According to HSE06 hybrid DFT, Fe5Al4Ge in P4/mmm, No. 123 (remark: doubtful: the cell isn't fully relaxed) has a volume of 12 Å³/atom.
At the PET-OMat-S (machine-learned potential) level, MoCo3Si4 in R3, No. 146 (+1% biaxial strain in the (0001) plane) shows a volume of 12 Å³/atom.
At the DFT (PBEsol) level, RbAuTeSe2 in C2/c shows a hole mass (harmonic mean over directions) of 0.525 m_e, a shear modulus (Hill average) of 8.51 GPa, a Young's modulus (Hill average) of 22.30 GPa, a Poisson's ratio (Hill average) of 0.310 and a longitudinal speed of sound in a polycrystal of 2.222 km/s.
According to PET-OMat-S (machine-learned potential), NpO2 in Fm-3m has a shear modulus (Hill average) of 76.95 GPa, a Young's modulus (Hill average) of 201.7 GPa, an elastic constant C11 of 343.9 GPa, an elastic constant C12 of 93.89 GPa, an elastic constant C44 of 55.02 GPa and a Poisson's ratio (Hill average) of 0.310.
According to DFT-LDA, AgCu3 in Pmmn, No. 59 (remark: doubtful: it includes the strain energy of another functional's geometry) has a formation energy of 0.1 eV/atom.
According to DFT (PBEsol), Ir2PtMn in Pmmm, No. 47 has a volume of 14 Å³/atom.
According to HSE06 hybrid DFT, Rb2GeClBr5 in I4mm (+2.4% biaxial strain in the (001) plane) has a lattice constant a of 7.707 Å, a lattice constant c of 10.32 Å, a density of 3.676 g/cm³, a mean distance to the nearest neighbour of 2.725 Å, a shortest distance from Ge to its first shell of neighbours of 2.287 Å and a longest distance from Ge to its first shell of neighbours of 2.493 Å.
At the PET-OMat-S+D3(BJ) (machine-learned potential) level, CTe2 (carbon ditelluride) in Pnma, No. 62 shows a formation energy of 1.2 eV/atom.
According to WC, LiS8 in Cm, No. 8 (at 3 GPa) has a density of states within about 0.2 eV of the Fermi level of 0.195 states/eV per atom.
At the OFR2 level, TiAl7 in Fm-3m, No. 225 (-1% biaxial strain in the (001) plane) shows a density of states within about 0.2 eV of the Fermi level of 0.626 states/eV per atom, an energy relative to the unstrained cell of 1.654 meV/atom and a mean in-plane stress, positive in tension of -1.415 GPa.
At the DFT (PBEsol) level, Ru2Rh2Co in R3m shows a density of states within about 0.2 eV of the Fermi level of 1.246 states/eV per atom, a spin polarisation near the Fermi level of -7.23 % and a largest spin moment on one atom of 1.522 μB.
At the DFT (PBEsol) level, CaMgV2O7 in C2, No. 5 shows a lowest optical phonon at the zone centre (negative if imaginary) of 86.09 cm⁻¹, a mean electronic relative permittivity of 3.903 and a long-wavelength refractive index (mean over directions) of 1.976.